| Compound | Case | Theory | Remark | Result |
|---|---|---|---|---|
| a free-standing (001) film of 6 cation layers cut from tetragonal (P42/nmc) HfO2 | indexed on a 3.6 × 3.6 × 5.2 Å cell, with 1 H2O taken up on each face per 25 Å² cell | r2SCAN+rVV10 | this method missed its lab check; the film left that phase as it relaxed, and what it became depends on the search | energy of adsorption on the initially bare film, per H2O (negative when energetically favoured) -2.372 eV |
| vacuum-separated Hf0.5Zr0.5O2 (001) slab containing 6 cation planes and constructed from the non-centrosymmetric orthorhombic structure (space group Pca2_1) | polar c axis, alternating Hf and Zr planes, 1×2 supercell, 1 OH⁻ adsorbed on the positive surface and 1 H⁺ on the negative surface per 53 Å² cell | r2SCAN+rVV10 | not checked against measurements; includes the effect of the field from its faces' net charge; rough, as the bare film leaves this phase | adsorption energy ΔE_ads of H2O on the bare slab, normalized per pair of surface charges added (negative if stabilizing) -0.999 eV |
| unsupported 8-cation-layer ZrO2 (100) slab cleaved from the tetragonal P42/nmc phase | H2O adsorbed on both surfaces at 1 per 37 Å² each, indexed to lattice parameters 3.6, 3.6 and 5.2 Å | r2SCAN+rVV10 | this method missed its lab check; it may have no barrier to the lower form; rough, as the bare film leaves this phase; only metastable | energy of adsorption on the initially bare film, per H2O (negative when energetically favoured) -1.497 eV |